Simulation summary

r2SCAN gives MgHfAgIn [P4mm] a quadrupole coupling size (Hf) of 932 MHz, a highest NQR line (Hf) of 200 MHz, a field gradient Vzz (Ag) of 1.15 ×10²¹ V/m², a field gradient's asymmetry (Ag) of 0.00, a field gradient Vzz (In) of -6.37 ×10²¹ V/m² and a field gradient's asymmetry (In) of 0.00.
r2SCAN predicts that Ta$_2$NiRu$_5$B$_2$ [P4/mbm] has a quadrupole coupling size (B) of 0.250 MHz and a highest NQR line (B) of 0.138 MHz.
r2SCAN gives Sc$_2$NiPt [P4/mmm] a quadrupole coupling size (Ni) of 1.24 MHz and a highest NQR line (Ni) of 0.618 MHz.
r2SCAN gives CaMnPdAs$_2$ [I-4m2] a quadrupole coupling size (Mn) of 4.89 MHz, a highest NQR line (Mn) of 1.47 MHz, a field gradient Vzz (As) of 14.2 ×10²¹ V/m², a field gradient's asymmetry (As) of 0.63, a quadrupole coupling size (As) of 107 MHz and a highest NQR line (As) of 56.8 MHz.